First-principles data

Hf3Se5S in P31m was studied in MACE-MPA-0+D3(BJ) (machine-learned potential) (remark: without LO-TO splitting), where its highest-frequency Γ mode without LO–TO splitting equals 288 cm⁻¹.

As measured, AlSb (F-43m) has an ionisation energy of 5.2 eV. Within HSE06@PBE, the (11-20) surface plane of wurtzite aluminium antimonide (4.4 Å film) is found to have a valence band maximum below the vacuum level of 5.67 eV.

Within GGA-PBEsol, a Zr_Sr center in hexagonal Pd5Sr in P6/mmm (1 in 6) is found to have a N(E) within ~0.4 eV of EF of 0.825 states/eV per atom.

A neutral Fe interstitial in AgFeGa4Se8 in C2 (28-atom cell) was studied in GGA-PBE, where its N(E) within ~0.4 eV of EF equals 0.297 states/eV per atom, its spin polarisation in the vicinity of the Fermi level equals -64.63 %, its total magnetic moment per cell equals 11.99 μ_B and its largest on-site spin moment equals 3.133 μ_B.

A sheet of monoclinic GaInSe2 in Cm (2 layers) was studied in PBE+D3(BJ), where its effective mass of electrons equals 0.15 m0.

A (100) film of ZnLaSbO (about 8 Å thick (on the ordered crystal's own axes), with As for the outermost Sb) was studied in HSE06 hybrid DFT, where its calculated smallest direct gap equals 1.463 eV.

A sheet of BAs in P3m1 (1 layer) was studied in rev-vdW-DF2, where its valence band maximum below the vacuum level equals 5.06 eV.

A V_Zn[0] center in rhombohedral zinc thioindate in R3m (28-atom cell, from the pure elements) was studied in RPBE+D3 (remark: doubtful: it includes the strain energy of another functional's geometry), where its formation enthalpy equals 3.87 eV.

Within GGA-PBE, the (100) surface plane of tetragonal NbTaMgO6 in P42nm (4.8 Å film) is found to have a mean distance to the closest neighbouring atom of 1.883 Å, a film thickness (nucleus to nucleus) of 4.506 Å and a shortest interatomic distance of 1.798 Å.

A sheet of 2H-tantalum disulphide in P63/mmc (1 layer) was studied in PBE+D3(BJ), where its mean distance to the closest neighbouring atom equals 2.472 Å, its z_max − z_min of the atomic positions equals 3.134 Å and its unit-cell edge length a equals 3.312 Å.

When MgO (Fm-3m) is measured, the ionisation energy is 9.1 eV (UPS). Within PBE+D3, the (001) surface plane of rock salt magnesium monoxide (8.4 Å film) is found to have a valence band maximum below the vacuum level of 5.10 eV.

Within MACE-MPA-0 (machine-learned potential), a neutral O vacancy (next to 3 Mg and 1 Zn) in MgCdZn2O4 in P3m1 (32-atom cell, from the pure elements) is found to have a formation enthalpy of 5.66 eV.

Within vdW-DF2, orthorhombic Ti3SiO8 in Immm is found to have an effective mass of electrons of 1.32 m0.

Within PBE+U, a N_O center (site 2 of 4) in orthorhombic BST 50/50 (BaSrTi2O6) in Amm2 (16.7% N) is found to have a total magnetic moment per cell of 1 μ_B and a largest on-site spin moment of 0.481 μ_B.

The (100) surface plane of tetragonal Ni2CeSiGe in I4mm (4.1 Å film) was studied in r2SCAN meta-GGA (remark: doubtful: it includes the strain energy of another functional's geometry), where its surface energy per unit area equals 1.59 J m⁻².

Within GGA-PBE, a neutral Nb interstitial in TaNb3C4 in P-6m2 (32-atom cell) is found to have a N(E) within ~0.4 eV of EF of 0.403 states/eV per atom.

Within r2SCAN meta-GGA, a F_O center in thorianite (thorium(IV) oxide) (1 in 16) is found to have a total magnetic moment per cell of 1 μ_B and a largest on-site spin moment of 0.044 μ_B.

Within WC, Sr2ZrRuO6 in I4/m is found to have a N(E) within ~0.4 eV of EF of 0.296 states/eV per atom, a spin polarisation in the vicinity of the Fermi level of -69.79 % and a largest on-site spin moment of 1.369 μ_B.

Within DFT-LDA, the (11-20) surface plane of rhombohedral GaInAsSb in R3m (8.5 Å film) is found to have a valence band maximum below the vacuum level of 4.93 eV.

Within GGA-PBE, a Pt_Ag center in fcc metallic silver (1 in 27) (remark: doubtful) is found to have a N(E) within ~0.4 eV of EF of 0.259 states/eV per atom.

The (110) surface of ScTaO4 in I41md (4.8 Å film) was studied in GGA-PBEsol, where its mean distance to the closest neighbouring atom equals 1.897 Å, its film thickness (nucleus to nucleus) equals 4.366 Å and its shortest interatomic distance equals 1.841 Å.

Within GGA-PBEsol, the (001) surface plane of orthorhombic NbTa2Ge6 in C222 (20.2 Å film) is found to have a mean distance to the closest neighbouring atom of 2.623 Å, a film thickness (nucleus to nucleus) of 18.40 Å and a shortest interatomic distance of 2.553 Å.

The (101) surface plane of tetragonal vanadium diantimonide (VSb2) in I4/mcm (4.2 Å film) was studied in DFT-LDA, where its N(E) within ~0.2 eV of EF equals 0.908 states/eV per atom.

Within GGA-PBE, a (110) film of titanium monoaluminide (TiAl) (about 10 Å thick ({100} on the underlying cubic axes), with Co for the outermost Al) is found to have a mean distance to the closest neighbouring atom of 2.614 Å, a z_max − z_min of the atomic positions of 7.871 Å and a nearest-neighbour distance from a substitution site to the rest of the slab of 2.482 Å.